PBEsol+U run on CdHfF6 (R-3), at 6 GPa finished: calculated E_g^dir = 5.825 eV
PBEsol+SOC run on C14H16Cu2N8S4 (P-1) finished: maximum local spin moment = 0.418 μB, largest absolute orbital contribution to an atom's magnetic moment = 0.020 μB
r2SCAN-L run on AlGa4PAs4 (R3m) (remark: doubtful: it includes the strain energy of another functional's geometry) finished: formation energy = -0.5 eV atom⁻¹
DFT-LDA run on C4H12Br4FeAs (F-43m) finished: maximum local spin moment = 3.548 μB
DFT-LDA run on Al2STe2 (Imm2) finished: harmonic average of the effective mass of holes over crystal directions = 0.464 m_e
SevenNet-0 (machine-learned potential) run on Ni7Co (R-3m) (remark: doubtful: the cell is unstable against strain in DFT) finished: c11 = 324.4 GPa, c12 = 150.5 GPa, c13 = 92.23 GPa, c33 = 373.7 GPa, c44 = 29.19 GPa
HLE17 run on CaMn7O12 (Im-3) (remark: not the ground state) finished: electronic DOS in a window of about ±0.4 eV centered on the Fermi energy = 0.145 states/eV per atom, spin polarization near E_F = 100 %, maximum local spin moment = 4.006 μB
r2SCAN meta-GGA run on Ga3Al3N5Sb (Pmm2) finished: ρ_calc = 4.730 g/cc, average nearest-neighbor distance ⟨d_NN⟩ = 1.977 Å, lattice parameter a = 3.123 Å, b-axis length = 3.153 Å, lattice parameter c = 17.18 Å, mean bond length between the Sb site and its 4 nearest neighbours = 2.938 Å
HSE12 run on Ti2ZrMoS8 (P2/m), -0.75% uniaxial strain along [100] finished: maximum local spin moment = 1.544 μB
r2SCAN meta-GGA run on Ba3SrFe2S9 (P3m1) (remark: not the ground state) finished: electronic DOS in a window of about ±0.4 eV centered on the Fermi energy = 0.533 states/eV per atom, maximum local spin moment = 3.305 μB
MACE-MPA-0 (machine-learned potential) run on Cd3Y4Fe2 (P2/m), on the lattice of Mg3Y4Fe2 finished: VRH shear modulus G = 22.37 GPa, polycrystalline Young's modulus (Hill) = 56.98 GPa, VRH Poisson's ratio = 0.274, longitudinal acoustic velocity (polycrystalline average) = 3.455 km/s, shear sound speed (polycrystalline) = 1.929 km/s, Θ_D (elastic) = 219.6 K
HSE06 hybrid DFT run on Sn2LaPt (Cmcm) finished: calculated energy gap = 0.0 eV